Compound & Space group & Case & Functional & Computed smallest direct gap [eV] \\
\hline
TeSe2 & C2 & 2 GPa & r2SCAN+D3(BJ) & 0.492 \\
HfPd2O6 & P-31m & - & HSE06 & 2.687 \\